We ran DFT (PBEsol) on Ru₃Ta in Pm3̄m and found that its density of states within about 0.2 eV of the Fermi level is 1.095 states/eV per atom, its mean Fermi velocity is 4.892 10⁵ m/s, its shear modulus (Hill average) is 143.1 GPa, its Young's modulus (Hill average) is 371.7 GPa, its elastic constant C11 is 432.9 GPa and its elastic constant C12 is 244.1 GPa. When GaMnPt in P6₃/mmc (under biaxial strain of -0.8% in the (0001) plane) is calculated with TPSS, the density of states within about 0.2 eV of the Fermi level is 0.541 states/eV per atom, the spin polarisation near the Fermi level is -31.35 % and the largest spin moment on one atom is 3.266 μB. We ran LAK on HfN₄Nb₂Ta in P3m1 and found that its density of states within about 0.2 eV of the Fermi level is 0.241 states/eV per atom. When CoTi in Pm3̄m is calculated with DFT-LDA, the density of states within about 0.2 eV of the Fermi level is 1.378 states/eV per atom, the mean Fermi velocity is 3.158 10⁵ m/s and the largest spin moment on one atom is 0.000 μB. When BiMoN3 in P4mm is calculated with SCAN, the density of states within about 0.2 eV of the Fermi level is 0.117 states/eV per atom. We ran PBE+U on BiO₆Ru₂Sc in R3 and found that its density of states within about 0.2 eV of the Fermi level is 0.587 states/eV per atom, its spin polarisation near the Fermi level is -46.14 % and its largest spin moment on one atom is 0.684 μB. When hexagonal close-packed titanium (under biaxial strain of -1% in the (0001) plane) is calculated with DFT (PBE), the density of states within about 0.2 eV of the Fermi level is 1.087 states/eV per atom, the mean Fermi velocity is 2.708 10⁵ m/s, the energy relative to the unstrained cell is 2.716 meV/atom and the mean in-plane stress, positive in tension is -2.000 GPa. When FeB-type NiY (under an applied pressure of 2.5 GPa) is calculated with DFT (PBEsol), the density of states within about 0.2 eV of the Fermi level is 0.739 states/eV per atom and the melting point is 1352 K. Measurements on NiY (FeB type, Pnma) at ambient pressure find a melting point of 1070 °C. When ordered Ge₂PBr₀.₅I₀.₅ in Cm is calculated with DFT (PBEsol) (remark: doubtful), the density of states within about 0.2 eV of the Fermi level is 0.046 states/eV per atom. When Ir₃W in Pm3̄m is calculated with DFT (PBEsol), the density of states within about 0.2 eV of the Fermi level is 0.678 states/eV per atom and the mean Fermi velocity is 4.717 10⁵ m/s. We ran PW91 on fluorite-type nickel disilicide ((111) in-plane biaxial strain of +2%, no out-of-plane cell relaxation) and found that its density of states within about 0.2 eV of the Fermi level is 0.316 states/eV per atom and its mean Fermi velocity is 6.892 10⁵ m/s. We ran DFT-LDA on FeMnNiPd in P4mm and found that its density of states within about 0.2 eV of the Fermi level is 0.820 states/eV per atom, its mean Fermi velocity is 3.178 10⁵ m/s, its spin polarisation near the Fermi level is -46.10 % and its largest spin moment on one atom is 3.443 μB. When InAlO3 in R3m is calculated with TPSS (remark: doubtful), the density of states within about 0.2 eV of the Fermi level is 0.149 states/eV per atom. When NiSi (nickel monosilicide) in Pmmn is calculated with DFT (PBEsol), the density of states within about 0.2 eV of the Fermi level is 0.270 states/eV per atom and the mean Fermi velocity is 5.752 10⁵ m/s. We ran rev-vdW-DF2 on HfSSnTe₃ in Pm (shear strain of +4.5% between the [010] and [100] directions) (remark: doubtful) and found that its density of states within about 0.2 eV of the Fermi level is 0.222 states/eV per atom. When cubic perovskite PbMoO3 in Pm-3m (at 2 GPa) is calculated with rev-vdW-DF2, the density of states within about 0.2 eV of the Fermi level is 0.422 states/eV per atom. When PtTe₄V in P2/m (under an applied pressure of 8 GPa) is calculated with r2SCAN+rVV10, the density of states within about 0.2 eV of the Fermi level is 0.398 states/eV per atom, the spin polarisation near the Fermi level is 24.71 % and the largest spin moment on one atom is 1.788 μB. When Ru5Pt3 in P-6m2 (+2% biaxial strain in the (0001) plane, other dimensions held) is calculated with DFT (r2SCAN), the density of states within about 0.2 eV of the Fermi level is 1.147 states/eV per atom, the energy relative to the unstrained cell is 23.83 meV/atom and the mean in-plane stress, positive in tension is 12.76 GPa. We ran DFT (r2SCAN) on TiSb (titanium monoantimonide) in Fm3̄m and found that its density of states within about 0.2 eV of the Fermi level is 1.042 states/eV per atom, its mean Fermi velocity is 3.619 10⁵ m/s and its energy relative to the P63/mmc structure is 185.5 meV/atom. We ran DFT (PBEsol) on Cr₃MnSe₄ in P2/m (remark: not the ground state) and found that its density of states within about 0.2 eV of the Fermi level is 0.597 states/eV per atom, its spin polarisation near the Fermi level is 19.90 % and its largest spin moment on one atom is 3.708 μB. We ran DFT-LDA on C₃Si₂Sn₃ in P3m1 and found that its density of states within about 0.2 eV of the Fermi level is 0.185 states/eV per atom. We ran DFT (r2SCAN) on CSi₂Sn in R3m (under an applied pressure of 2 GPa) and found that its density of states within about 0.2 eV of the Fermi level is 0.257 states/eV per atom and its mean Fermi velocity is 10.24 10⁵ m/s. When a two-dimensional structure of CoSb₂Te₄ is calculated with DFT (PBEsol) (remark: doubtful), the density of states within about 0.2 eV of the Fermi level is 0.496 states/eV per atom. We ran DFT (PBEsol) on HfNi₂Si₂ in I4/mmm ((100) in-plane biaxial strain of +3%, no out-of-plane cell relaxation) and found that its density of states within about 0.2 eV of the Fermi level is 0.555 states/eV per atom, its energy relative to the unstrained cell is 29.98 meV/atom and its mean in-plane stress, positive in tension is 11.41 GPa. We ran DFT (PBEsol) on Ca₂La in Fd3̄m and found that its density of states within about 0.2 eV of the Fermi level is 2.712 states/eV per atom. When a two-dimensional structure of MoSeTaTe₃ (+2% in-plane uniaxial strain perpendicular to the shortest lattice vector) is calculated with DFT (r2SCAN), the density of states within about 0.2 eV of the Fermi level is 0.630 states/eV per atom, the energy relative to the unstrained cell is 3.460 meV/atom and the uniaxial stress, positive in tension is 1.546 N/m. When Bi₂In₃Sb in P3m1 is calculated with WC (remark: doubtful), the density of states within about 0.2 eV of the Fermi level is 0.064 states/eV per atom. When AsInPd₅ in P4/mmm (under biaxial strain of +3% in the (001) plane) is calculated with DFT-LDA, the density of states within about 0.2 eV of the Fermi level is 0.202 states/eV per atom. When alpha′-CoFe is calculated with DFT (r2SCAN), the density of states within about 0.2 eV of the Fermi level is 0.378 states/eV per atom, the mean Fermi velocity is 6.242 10⁵ m/s, the spin polarisation near the Fermi level is -31.93 % and the largest spin moment on one atom is 2.981 μB. Experimentally, CoFe (Pm-3m) has an ordered moment of 2.9 μB (for Fe, ordered alloy, neutron diffraction and magnetometer). When MoN₂Ta in P6₃/mmc (under biaxial strain of +0.75% in the (101̄0) plane) is calculated with DFT (r2SCAN), the density of states within about 0.2 eV of the Fermi level is 0.252 states/eV per atom, the energy relative to the unstrained cell is 2.936 meV/atom and the mean in-plane stress, positive in tension is 6.077 GPa. When Sn in P63/mmc is calculated with DFT (PBE) (remark: doubtful), the density of states within about 0.2 eV of the Fermi level is 0.056 states/eV per atom. We ran DFT (r2SCAN) on Cu₅PdSn₂ in Pm (uniaxial [100] strain of +1%, laterally clamped) and found that its density of states within about 0.2 eV of the Fermi level is 0.290 states/eV per atom, its energy relative to the unstrained cell is 0.708 meV/atom and its uniaxial stress, positive in tension is 1.709 GPa.